## MgCd7O8 in P-6m2, (11-20) surface
r²SCAN results
surface energy γ: 0.94 J/m^2